Computed values

With r²SCAN, we obtain for B_Si in zircon-type hafnium(IV) silicate (charge -1, D2d symmetry, local vibrational mode: the highest of 3, in a phonon gap) a share of the mode's kinetic energy (on the defect's B) of 0.78 and an angle of the motion from the c axis (for the defect's B) of 0 degrees.
Calculations on orthorhombic platinum(VI) fluoride (Pnma, no. 62) with r2SCAN+rVV10//rev-vdW-DF2 (remark: open d shells are described poorly without a U; only collinear orders in a small cell were searched) yield a net magnetic moment per formula unit of 2 μB and a largest atomic moment of 0.85 μB.
With r²SCAN, we obtain for a substitutional chlorine impurity (Cl_O) in amorphous In-Ga-Zn-O of composition In:Ga:Zn = 5:1:6 (O site originally coordinated by four Zn atoms at 1.91, 1.93, 1.94 and 1.98 Å) (remark: a learned potential made the glass; not checked against measurements; one site in one model) a reaction energy of filling the O vacancy (negative if favourable) (from ½Cl2, charge 0 when empty and +1 when filled, Fermi level at the conduction band minimum) of -2.05 eV and a reaction energy of filling the O vacancy (negative if favourable) (from ½Cl2, charge +2 when empty and +1 when filled, Fermi level at the conduction band minimum) of -1.75 eV.
With HISS, we obtain for V_Ga in α-gallium mononitride (net spin moment: 3 μB for charge 0, 2 μB for charge -1) (remark: the spin is unsure; this method missed its lab check) a transition level above valence band (0/-1) of 1.84 eV and a transition level below conduction band (0/-1) of 2.22 eV.
Calculations on a tetragonal BaTiO₃(001) film (space group P4mm) between two short-circuited SrO-terminated SrRuO₃(001) electrodes (t_FE = 17 cation layers, TiO₂-terminated, film strain ε_xx = ε_yy = -2.2%, cubic perovskite SrRuO₃ strained to the FE lattice, sharp interfaces, single domain, layer index starting at the interface at the tail of P) with r2SCAN+rVV10 (remark: not checked against measurements) yield an out-of-plane polar cation-anion offset in cation plane 1 of 0.15 Å, an out-of-plane polar cation-anion offset in cation plane 2 of 0.15 Å, an out-of-plane polar cation-anion offset in cation plane 3 of 0.15 Å, an out-of-plane polar cation-anion offset in cation plane 4 of 0.14 Å, an out-of-plane polar cation-anion offset in cation plane 5 of 0.16 Å and an out-of-plane polar cation-anion offset in cation plane 6 of 0.14 Å.
Calculations on the aqueous cleavage of the Si-O bond of Si(OH)3-OTi(OH)3 (a cluster model of a silicate of Ti) by acid hydrolysis with H3O⁺ (3 further explicit waters, etchant at 1 mol/L, associative path) with ωB97M-V/C-PCM//B3LYP-D4 (remark: this method missed its lab check; includes the metal's uptake of water; the metal may hold too few waters; forms with a further bridge, which can be much lower, were left out) yield a Gibbs energy of the reactant complex relative to the separated reactants (25 °C) of 23.2 kJ/mol, a Gibbs energy of the first transition state relative to the separated reactants (Si-O forms, 25 °C) of 73.2 kJ/mol, a Gibbs energy of the first intermediate relative to the separated reactants (adduct, 25 °C) of 36.5 kJ/mol, a Gibbs energy of the second intermediate relative to the separated reactants (adduct, 25 °C) of 67.3 kJ/mol, a Gibbs energy of the third transition state relative to the separated reactants (Si-O breaks, 25 °C) of 64.9 kJ/mol and a Gibbs energy of the product complex relative to the separated reactants (25 °C) of 33.4 kJ/mol.
With LC-ωPBE-D3(BJ)/SMD//B3LYP-D4, we obtain for the reaction of HCl with Si(OH)₂F–OSiH₃ (model compound for SiO₂) that cleaves the Si–O linkage in aqueous solution (3 further explicit waters, etchant at 1 mol/L, its parts already together, a second alternative to the lowest path found, associative path) (remark: this method missed its lab check) a Gibbs energy barrier at 25 °C (largest rise from the reactants or any minimum reached first) of 86.9 kJ/mol.
With r2SCAN ΔSCF on HSE06 geometries, we obtain for an added N atom (bonded to 1 H at 1.01 Å and 2 Si at 1.70 Å; 1.3 Å into the Si from the interface) at a regular Si-Si bond with added NH (charge 0; 1.4 Å into the Si from the interface) in a stack of SiO2 on Si(001) (model 2) (remark: atoms' shifts narrowly missed their lab check; one small model of the interface) a core-level N 1s binding energy (from the valence band maximum of Si, calibrated to one measured line) of 397.30 eV.
Calculations on an O atom (neighbours In at 2.07 Å (which has 5 O), In at 2.10 Å (6 O), In at 2.13 Å (6 O); 2.88 Å from the defect) at an O vacancy (charge 0; the missing O was bonded to 3 In; nearest metals In at 1.9 Å, In at 2.0 Å, In at 2.3 Å, In at 3.5 Å and In at 3.8 Å) in a-InGaZnO (In:Ga:Zn = 10:1:1) (1 eV broadening applied, energy calibrant: measured ZnO peak) with LAK with a full core hole on r2SCAN geometries (remark: not checked against measurements; a learned potential made the glass; it may ionize in a larger cell) yield a peak cross-section of the O K-edge absorption (1st of 2 peaks) of 0.76 Mb and a peak cross-section of the O K-edge absorption (2nd of 2 peaks) of 0.88 Mb.
Calculations on the Al adatom on Al-terminated D513 Ni2Al3(10-10) (unreconstructed surface, lowest-energy termination) with r²SCAN (remark: this method missed its lab check on pure metals' adatoms) yield a migration barrier (along [010]) of 0.61 eV, an activation energy of diffusion, formation plus migration (along [010], stoichiometric crystal at 300 °C) of 0.84 eV, a migration barrier counted from the lowest metastable state on its path (along [010]) of 0.57 eV, a migration barrier (across [010]) of 0.66 eV and an activation energy of diffusion, formation plus migration (across [010], stoichiometric crystal at 300 °C) of 0.89 eV.
With r2SCAN+rVV10, we obtain for tetragonal (P42/nmc) Hf0.5Zr0.5O2 with Yb on 6.25% of the cation sites and compensating vacancies on 1.56% of the O sites (stress-free, one quasi-random Hf15Zr15Yb2O63 cell) (remark: not checked against measurements) a shortest edge of the pseudocubic cell of 5.076 Å, a middle edge of the pseudocubic cell of 5.082 Å and a longest edge of the pseudocubic cell of 5.164 Å.
Calculations on a homonuclear pair of neutral manganese atoms in isolation (lowest state identified, spin-unrestricted SCF) with scalar-relativistic LDA (remark: unlike r2SCAN's) yield a net number of unpaired spins (1.6 Å apart) of 2 and a net number of unpaired spins (2.2 Å apart) of 8.
With r2SCAN+rVV10, we obtain for pseudomorphic Au/TaC(100) with a clean substrate surface (1 ML thick) a work function of 4.62 eV, a shortest distance from the first layer to substrate Ta of 2.70 Å, a Bader charge per atom of the first layer of -0.25 e, a magnitude of the top layer's Hirshfeld spin moment per atom of 0.00 μB and a top layer's d-band centre relative to the Fermi level of -3.07 eV.
Calculations on N_O in sinoite (disilicon dinitride oxide) (charge 0, spin 1/2, about Cs symmetry, nucleus: Si with 1 O at 1.62 Å and 3 N at 1.72 to 1.73 Å, 3.14 Å from the atom with the most spin, mean of 2 alike) with DD-PBE0 on HSE06 geometries yield a net spin on the atom (in its Voronoi cell) of 0.000 electrons.
Calculations on an ordered monolayer of the aminosilane C15H36N2Si (O-H* + R-SiMe2(NMe2) → O-SiMe2R* + HNMe2, R = 11-aminoundecyl) on α-cristobalite SiO₂(101) surface with 4.9 single silanol groups per nm² (packing density 2.45 molecules/nm², 2 per supercell) with rev-vdW-DF2 (remark: this kind of calculation missed its lab check; such changes were mostly too negative) yield a change in work function on coating (the step in the vacuum level, with no band bending) of -1.52 eV.
With LAK with a full core hole on r2SCAN geometries, we obtain for an O atom (neighbours In at 2.16 Å (which has 5 O), In at 2.20 Å (5 O), In at 2.22 Å (5 O), In at 2.28 Å (6 O); 2.6 Å from the defect) at an O vacancy (charge +2; the missing O was bonded to 3 In; nearest metals In at 2.2 Å, In at 2.6 Å, In at 2.7 Å, In at 3.4 Å and In at 3.7 Å) in In₂O₃ (amorphous) (1 eV broadening applied, energy calibrant: measured ZnO peak) (remark: not checked against measurements; a learned potential made the glass; includes a lasting rearrangement of the glass) a peak cross-section of the O K-edge absorption (1st of 3 peaks) of 0.96 Mb, a peak cross-section of the O K-edge absorption (2nd of 3 peaks) of 0.55 Mb and a peak cross-section of the O K-edge absorption (3rd of 3 peaks) of 0.61 Mb.
Calculations on gaseous Nb(SH)5 (name: pentakis(sulfanyl)niobium) with PBE0-D3(BJ)//ωB97X-D3(BJ) (remark: not checked against measurements) yield a vertical ionization energy of 8.85 eV, an adiabatic ionization energy (the cation is rearranged) of 8.21 eV, a vertical electron affinity of 2.18 eV, an adiabatic electron affinity of 2.94 eV and an anion vertical detachment energy of 3.34 eV.
With HSE06 (relaxed in HSE06), we obtain for a substitutional fluorine impurity (F_O) in amorphous In-Ga-Zn-O of composition In:Ga:Zn = 1:1:2 (O site originally coordinated by two Zn at 1.92 and 1.95 Å and one In at 2.11 Å) (remark: a learned potential made the glass; not checked against measurements; one site in one model; includes a lasting rearrangement of the glass) a transition level below conduction band (+1/-1) of -0.28 eV.
With LDA, we obtain for zinc blende Al₀.₆₇Sc₀.₃₃N doped with 16.7% B on the cation sites (fully relaxed Al₂₄Sc₁₆B₈N₄₈ supercell, one special quasi-random structure) (remark: not checked against measurements) a lattice constant a of 4.417 Å.
Calculations on an O atom (bonded to 1 In and 3 Zn; 3.70 Å from the defect) at an O vacancy holding one H (charge -1; as H on metal; the missing O was bonded to 2 In and 1 Ga; nearest metals In at 1.9 Å, Ga at 1.9 Å, In at 2.1 Å, Zn at 3.9 Å and Zn at 3.9 Å) in low-density non-crystalline InGaZnO₄ (mass density 5.53 g/cm³) with r²SCAN (remark: such values missed their lab check; a learned potential made the glass; metals trap two of the electrons, and in HSE06 such forms are almost never as stable as charge +1) yield a quadrupole coupling C_Q of ¹⁷O of 2.19 MHz and a field-gradient asymmetry η of 0.71.
With rev-vdW-DF2, we obtain for H₂(ads) on Ru(101̄1) (remark: this method missed its lab check; some starts fell apart, so it may be short-lived) an adsorption energy (negative if bound) of -0.53 eV.
With scalar-relativistic ωB97M-V, we obtain for an isolated neutral Li–Be atom pair (lowest electronic state found, relative to the separated-atom limit) (remark: not checked against measurements) an interaction energy (2 Å apart) of 0.257 eV and an interaction energy (2.2 Å apart) of -0.097 eV.
Calculations on scandium-doped Hf₀.₅Zr₀.₅O₂, antipolar orthorhombic phase (Pbca), 6.25% of cation sites doped, 1.56% of oxygen sites vacant as compensation (polar-phase (111) in-plane lattice, ε_∥ = -3%, this phase in its lowest-energy epitaxial orientation, single quasirandom Hf₁₅Zr₁₅Sc₂O₆₃ supercell) with LDA (remark: not checked against measurements) yield a calculated band gap (counting any defect levels) of 3.41 eV.
With PBE0-D3(BJ), we obtain for the gas-phase reaction GeH3(OiPr) → GeH3(OH) + propene a magnitude of the transition state's imaginary frequency of 1836 cm-1, a C-H distance in the transition state (breaking bond) of 1.349 Å, a O-C distance in the transition state (breaking bond) of 1.962 Å and a O-H distance in the transition state (forming bond) of 1.291 Å.